DFT results

PBEsol predicts that the (100) face of CeRh<sub>2</sub>Sn<sub>2</sub> [#129] (film thickness 8.8 Å) has a work function of 4.24 eV.